formula, system, functional, remark, result
TiN(100) (clean surface), "Mo(CO)6 adsorbed on a full inhibitor layer of butanoic acid (bound by nPrCOOH → C4H7O2* + ½ H2; 5.6 per nm²), slab cell with a surface area of 1.78 nm²", transition-state theory on r²SCAN+rVV10, not checked against measurements; with estimated vibrations, "k_B T² d ln k_des/dT for molecular desorption at 250 °C 0.36 eV; log₁₀ of the Arrhenius prefactor for desorption of the intact molecule, in s⁻¹, at 250 °C 16.4; log10 k_des (k_des in s⁻¹) for desorption of the intact molecule at 150 °C 12.0; log10 k_des (k_des in s⁻¹) for desorption of the intact molecule at 250 °C 12.9"
clean copper (111) surface, "HfI4 adsorbed on a full inhibitor layer of butylphosphonic acid (bound by BuPO3H2 → PC4H10O3* + ½ H2; 5.4 per nm²), slab cell with a surface area of 1.48 nm²", r²SCAN+rVV10, not checked against measurements, non-dissociative adsorption energy (negative if bound) -0.38 eV
a-HfO₂ (6.7 OH/nm²), "full inhibitor layer of octylphosphonic acid (bound by OctPO3H2 + OH* → PC8H17O3* + H* + H2O), 5.0 molecules per nm² in a 1.19 nm² surface cell", r²SCAN+rVV10, one patch of a glass that a learned potential made; sensitive to the site; some protons have moved; the first product reacted further, "projected vdW area of the molecules per unit surface area, overlaps counted once 1; largest opening diameter 0.0 Å; average elevation of the molecules' outermost atoms above the surface 10.9 Å"
"Ru(0001)-(2×2)-O (0.25 ML, hcp sites)", "reaction Hf(NMe2)4 → C8H23HfN4* + H* (by C-H scission, on the surface's metal atoms; Hf(NMe2)4 = tetrakis(dimethylamido)hafnium) at a full inhibitor layer of aniline (bound by aniline → C6H6N* + ½ H2; 4.0 per nm²), surface cell area 1.76 nm², p = 10 Pa", transition-state theory on r²SCAN+rVV10, "not checked against measurements; a product has no bond to the surface, and might desorb; with estimated vibrations", log10 of the reverse rate constant in s⁻¹ at 250 °C 8.1
(2×1)-reconstructed Si₀.₅Ge₀.₅(100) with each dimer atom capped by one Cl, "reaction PH2(tBu) → PH(tBu)* + H* (PH2(tBu) = (tert-butyl)phosphine), surface cell area 1.22 nm², p = 10 Pa", transition-state theory on rev-vdW-DF2//r²SCAN+rVV10, "this method missed its lab check on sticking probabilities; a lower, reacted state exists; one random arrangement of the alloy; with estimated vibrations", log10 of the forward rate constant from the adsorbed state (s⁻¹) at 250 °C 3.6
dried amorphous SiO₂ surface exposing strained Si sites (free OH density 1.4 nm⁻²), "reaction RuCp2 → Ru(C5H5)* + C5H5* (opening one of the surface's Si-O bonds; RuCp2 = bis(cyclopentadienyl)ruthenium), surface cell area 1.45 nm², p = 10 Pa", transition-state theory on HSE06-D3(BJ)//r²SCAN+rVV10, "r2SCAN+rVV10 missed its lab check on sticking probabilities; an unconfirmed saddle; one patch of a glass that a learned potential made; the product can fall back, so it assumes a further step that takes 1 s; the slab has a lower form; with estimated vibrations", "log10 of the net rate per site in s⁻¹ at 150 °C, ignoring competing reactions -11.3; log10 of the net rate per site in s⁻¹ at 250 °C, ignoring competing reactions -11.4; log10 of the net rate per site in s⁻¹ at 350 °C, ignoring competing reactions -11.4; log10 of the net rate per site in s⁻¹ at 450 °C, ignoring competing reactions -11.5"
clean tungsten (110) surface, "reaction MoCl5 → MoCl4* + Cl* at a full inhibitor layer of phenylphosphonic acid (bound by PhPO3H2 → PC6H6O3* + ½ H2; 2.0 per nm²), less one molecule per cell,, surface cell area 1.48 nm², p = 10 Pa", transition-state theory on optB88-vdW//r²SCAN+rVV10, "not checked against measurements; from a constrained structure, not a true saddle; other bonds change too; the product can fall back, so it assumes a further step that takes 1 s; with estimated vibrations", "log10 of the net rate per site in s⁻¹ at 250 °C, ignoring competing reactions 3.3; log10 of the net rate per site in s⁻¹ at 400 °C, ignoring competing reactions 2.8; log10 of the net rate per site in s⁻¹ at 550 °C, ignoring competing reactions 2.5"
m-ZrO₂(-111) hydroxylated with 4.5 bridging OH nm⁻², "reaction O-H* + MoO2(acac)2 → O-MoO2(acac)* + Hacac (MoO2(acac)2 = bis(acetylacetonato)dioxomolybdenum), slab cell with a surface area of 1.33 nm²", rev-vdW-DF2//r²SCAN+rVV10, not checked against measurements, "final-state energy with products adsorbed, relative to reactants at infinite separation -2.41 eV; reaction energy from the separated reactants to the separated products -1.68 eV; ΔE_des (gaseous product) 0.73 eV"
"amorphous Al2O3 with 7.2 OH per nm², carrying the product of O-H* + RuCpEt(CO)2 → O-RuEt(CO)2* + CpH", "reaction RuEt(CO)2* + H2 → RuH(CO)2* + C2H6, 1.11 nm² cell", rev-vdW-DF2//r²SCAN+rVV10, not checked against measurements; one patch of a glass that a learned potential made; the precursor's own reaction is doubtful; the slab has a lower form, "final-state energy with products adsorbed, relative to reactants at infinite separation -0.44 eV; reaction energy from the separated reactants to the separated products -0.51 eV; ΔE_des (gaseous product) -0.07 eV"
(110) face of molybdenum with a half monolayer of atomic oxygen adsorbed in threefold hollow positions (2×1 periodicity), "reaction Ru(tmm)(CO)3 → RuC6H6O2* + CO* (Ru(tmm)(CO)3 = tricarbonyl(trimethylenemethane)ruthenium) at a full inhibitor layer of (dimethylamino)trimethylsilane (bound by SiMe3(NMe2) → SiC3H9* + C2H6N*; 1.1 per nm²), less one molecule per cell,, slab cell with a surface area of 1.82 nm²", rev-vdW-DF2//r²SCAN+rVV10, not checked against measurements, "final-state energy with products adsorbed, relative to reactants at infinite separation -0.56 eV"
wurtzite CoO(0001) with 5.7 bridging OH per nm² (a model of cobalt's native oxide), "HfCl4 adsorbed on a full inhibitor layer of (dimethylamino)trimethylsilane (bound by SiMe3(NMe2) + H* → SiC3H9* + C2H7N; 2.8 per nm²), 1.40 nm² cell", transition-state theory on HSE06-D3(BJ)//r²SCAN+rVV10, not checked against measurements; with estimated vibrations, log10 k_des (k_des in s⁻¹) for desorption of the intact molecule at 150 °C 12.5
bare C54 TiSi₂(001) surface, "reaction C5H7O2* + H2O → Hacac + OH* at a full inhibitor layer of acetylacetone (enol) (bound by Hacac → C5H7O2* + H*; 2.6 per nm²), surface cell area 1.57 nm², p = 10 Pa", transition-state theory on rev-vdW-DF2//r²SCAN+rVV10, r2SCAN+rVV10 missed its lab check on layers' densities and losses; a structure isn't fully relaxed; the slab has a lower form, "log10 of the reverse rate constant in s⁻¹ at 250 °C 10.2; E_a for desorption of the gaseous product (Arrhenius, 250 °C) 1.42 eV; log10 of the first-order rate constant for desorption of the gaseous product in s⁻¹ at 250 °C 4.4"